First-principles data

Calculations on monoclinic Sr2ZnO2Br2 (C2/m) with MACE-MPA-0 (machine-learned potential) yield a lowest ω_opt(Γ) (< 0 if imaginary) of 51.53 cm-1.
Calculations on AuAg3 (I4/mmm) with EAM (force field) yield a lowest ω_opt(Γ) (< 0 if imaginary) of 101.1 cm-1.
With GGA-PBEsol, we obtain for monoclinic CaMg5Se6 (C2/m) (biaxially strained by -1% in the (100) plane) a lowest ω_opt(Γ) (< 0 if imaginary) of 97.41 cm-1, an average high-frequency dielectric constant of 6.601 and a long-wavelength refractive index n∞ averaged over polarisation directions of 2.569.
Calculations on Cu2ZnGeTe4 (I-42m) (-4.5% uniaxial strain along [110]) with MACE-MPA-0 (machine-learned potential) yield a lowest ω_opt(Γ) (< 0 if imaginary) of 47.80 cm-1.
Calculations on tetragonal BiSeO (I4/mmm) with PBEsol+D3 yield a lowest ω_opt(Γ) (< 0 if imaginary) of 52.70 cm-1.
With r²SCAN, we obtain for rhombohedral Al7As6Sb (R3m) a lowest ω_opt(Γ) (< 0 if imaginary) of 39.09 cm-1, an average κL at 300 K of 49.63 W m⁻¹ K⁻¹, an in-plane (⊥ c) lattice thermal conductivity at 300 K of 58.87 W m⁻¹ K⁻¹, a lattice thermal conductivity parallel to c (300 K) of 31.15 W m⁻¹ K⁻¹ and an orientation-averaged phonon thermal conductivity at 300 K for isotopically pure material of 49.98 W m⁻¹ K⁻¹.
With rVV10, we obtain for SbTeCl (C2/m) a lowest ω_opt(Γ) (< 0 if imaginary) of 40.33 cm-1.
With PET-OMat-S (machine-learned potential), we obtain for Pd2AuIn2 (P3m1) a lowest ω_opt(Γ) (< 0 if imaginary) of 61.87 cm-1.
With GGA-PBEsol, we obtain for monoclinic NbNiPt (C2/c) (biaxially strained by +3% in the (001) plane) a lowest ω_opt(Γ) (< 0 if imaginary) of 84.19 cm-1.
With GGA-PBEsol, we obtain for trigonal In2GaPSb2 (P3m1) a lowest ω_opt(Γ) (< 0 if imaginary) of 24.55 cm-1.
Calculations on orthorhombic Cu2HgSiSe2Te2 (Fmm2) with GGA-PBEsol yield a lowest ω_opt(Γ) (< 0 if imaginary) of 26.96 cm-1.
With GGA-PBEsol, we obtain for rhombohedral titanium(IV) nitride (R-3m) a lowest ω_opt(Γ) (< 0 if imaginary) of -44.14 cm-1.
With GGA-PBEsol, we obtain for rhombohedral LiAuH2 (R-3m) (uniaxial strain ε = -2% along [11-20]) a lowest ω_opt(Γ) (< 0 if imaginary) of 237.1 cm-1.
Calculations on monoclinic ScInAl2N4 (C2/m) with GGA-PBEsol yield a lowest ω_opt(Γ) (< 0 if imaginary) of 163.6 cm-1, an average high-frequency dielectric constant of 7.506 and a long-wavelength refractive index n∞ averaged over polarisation directions of 2.740.
Calculations on tetragonal La2AsO2 (I4/mmm) with WC yield a lowest ω_opt(Γ) (< 0 if imaginary) of 80.33 cm-1.
With GGA-PBEsol, we obtain for orthorhombic Ga2SeTe2 (Imm2) (external pressure of 8 GPa) a lowest ω_opt(Γ) (< 0 if imaginary) of 50.94 cm-1.